Calculated properties

formula  space group  system  method  remark  result
trigonal In<sub>2</sub>GaTe<sub>3</sub>  P-3m1  -1% biaxial strain in the (0001) plane  vdW-DF2  -  density of states within about 0.2 eV of the Fermi level 0.467 states/eV per atom; mean in-plane stress, positive in tension -0.516 GPa
monoclinic K<sub>2</sub>AuLiS<sub>2</sub>  C2/m  -  DFT (PBEsol)  without LO-TO splitting  highest zone-center phonon 593 cm-1
tetragonal InPb  P4/mmm  on the lattice of InSn  SevenNet-0 (machine-learned potential)  -  lowest optical phonon at the zone centre (negative if imaginary) 39.82 cm⁻¹
NiCu3In2  P-3m1  -  DFT (PBEsol)  without LO-TO splitting  highest zone-center phonon 201 cm-1
orthorhombic AgSnSb<sub>2</sub>  Cmmm  -  DFT (PBEsol)  without LO-TO splitting  highest zone-center phonon 149 cm-1
cubic Sr<sub>2</sub>AlVO<sub>6</sub>  Fm-3m  -  r2SCAN meta-GGA  -  volume 10.9 Å³/atom
rhombohedral ScIn<sub>2</sub>AlN<sub>4</sub>  R-3m  -  DFT (PBEsol)  -  hole mass (harmonic mean over directions) 0.575 m_e; shear modulus (Hill average) 117.0 GPa; Young's modulus (Hill average) 294.7 GPa; elastic constant C11 382.5 GPa; elastic constant C12 131.9 GPa
hexagonal Nb<sub>2</sub>BP  P6<sub>3</sub>/mmc  -  PET-OMAD-S (machine-learned potential)  -  bulk modulus 198 GPa